First-principles data

| Crystal | Space group | System | Method | Remark | Result | expt. |
|---|---|---|---|---|---|---|
| tetragonal NbZrN (100) surface | P4/nmm | 9.9 Å slab | HSE12s | doubtful: it includes the strain energy of another functional's geometry | surface energy σ 2.42 J m-2 | - |
| monoclinic AuSrSbTe3 (010) surface | P21/m | 11.0 Å slab | r²SCAN | - | VBM depth below vacuum 4.72 eV | - |
| YPdAs | P63mc | - | SevenNet-0 (machine-learned potential) | - | E_form -1.19 eV per atom | - |
| orthorhombic SnS (001) surface | P212121 | 8.3 Å slab | HISS | - | EA 3.54 eV | SnS (Pnma): electron affinity 3.65 eV (single crystal, 300 K, XPS and IPES) |
| Cs2WBr6 | Fm-3m | (111) surface, 18.3 Å film | r2SCAN+D3(BJ)-ATM | - | D(E) averaged from about 0.2 eV below to about 0.2 eV above EF 1.378 states/eV per atom | - |
| Au3Pd8 | - | (100) film, thickness ≈ 8 Å, indexed as {510} in the underlying cubic cell, Pt substituted for the outermost Pd | GGA-PBEsol | - | work function Φ 5.34 eV | - |
| tetragonal RhIr4La2Ge3 | P-4m2 | neutral La-site vacancy (VLa), supercell size: 30 atoms | SCAN+rVV10 | - | D(E) averaged from about 0.4 eV below to about 0.4 eV above EF 0.566 states/eV per atom | - |
| Al2Ga2NPAs2 | C2 | - | mBEEF | - | V/N 18.6 Å³ per atom | - |
| trigonal Sc2C | P-3m1 | Fe replacing Sc (FeSc), substitution level 1/18 | HSE | doubtful: the cells may be in different spin or electronic states, so their differences needn't come from the stated change | substitutional energy 1.43 eV | - |
| In2Ga3Al3P8 | Pm | Si substituting for Al (site 2 of 3), 1 in 6 | GGA-PBEsol | doubtful: the moment doesn't fit the electron count, so bands are partly filled on this k-mesh | total spin magnetic moment of the cell 0.542 μB; maximum spin magnetic moment on a single atom 0.050 μB | - |
| monoclinic In3CuAgAu (110) surface | C2/m | 14.1 Å slab | MACE-MPA-0 (machine-learned potential) | - | surface energy σ 0.46 J m-2 | - |
| tetragonal Mn3NbTi2 | P4/mmm | Ta replacing Ti (TaTi), substitution level 1/8 | r²SCAN | doubtful | substitutional energy 0.14 eV | - |
| MgB7 | Imma | Zn substituting for B (site 1 of 5), 1 in 28 | LDA+SOC | - | substitutional energy 3.66 eV | - |
| rhombohedral ordered Mg1.5Zn0.5GeO4 | R-3m | Si replacing Ge (SiGe), substitution level 1/4 | GGA-PBEsol | - | substitutional energy -2.94 eV | - |
| Y4InSe3 | I4/mmm | (100) surface, 8.7 Å film | r2SCAN+rVV10 | - | work function Φ 3.26 eV | - |
| La2ZnPtO6 | R-3 | - | r²SCAN | - | V/N 12.5 Å³ per atom | - |
| hexagonal ZnKP (11-20) surface | P-6m2 | 10.1 Å slab | GGA-PBEsol | - | VBM depth below vacuum 3.66 eV | - |
| Sn3S5Se | - | P substituting for S (site 2 of 2) in a sheet, 1 in 20 | HSE | - | total spin magnetic moment of the cell 1 μB; maximum spin magnetic moment on a single atom 0.326 μB | - |
| trigonal Zn2MgN2 (10-11) surface | P-3m1 | 12.8 Å slab | optPBE-vdW | - | EA 3.72 eV | - |
| tetragonal AlNiRh2 | P4/mmm | - | r2SCAN+rVV10 | - | D(E) averaged from about 0.4 eV below to about 0.4 eV above EF 0.883 states/eV per atom | - |
| Ir2Ni5Ga | Fmmm | (110) surface, 10.4 Å film | HSE | - | D(E) averaged from about 0.2 eV below to about 0.2 eV above EF 0.725 states/eV per atom | - |
| Nb6WIr | Amm2 | Ti substituting for Nb (site 1 of 4), 1 in 24 | HSE | - | D(E) averaged from about 0.4 eV below to about 0.4 eV above EF 0.597 states/eV per atom | - |
| orthorhombic MoTi2C3 (001) surface | Pnma | 4.6 Å slab | r²SCAN | - | average nearest-neighbor distance ⟨dNN⟩ 2.104 Å; height difference between the highest and lowest nuclei in the film 3.085 Å; shortest interatomic contact 2.003 Å | - |
| NbMo4SSe9 | Cm | - | rVV10 | - | D(E) averaged from about 0.4 eV below to about 0.4 eV above EF 0.398 states/eV per atom | - |